Calculated properties

Formula; Space group; Case; measured; Theory; Calculated maximum gap around the Fermi energy [eV]; Calculated HOMO-LUMO gap [eV]; net spin magnetic moment per cell [μB]; Maximum site-projected spin moment [μB]
CuAu-ordered copper indium sulfide; P-4m2, No. 115; Ge dopant on an In site, substitution level 1/8; undoped CuInS2 (chalcopyrite, I-42d): band gap = 1.53 eV (300 K); PBE0; 0.783; 0.783; 1; 0.153